According to PBE+U, NaNiAsO4 in R-3 has a ΔEf of -1.8 eV/atom. At the PET-OMat-S (machine-learned potential) level, AlIn3N2As2 in Pm (uniaxially strained by -0.75% along [100]) shows a mean atomic volume of 20 Å3/atom.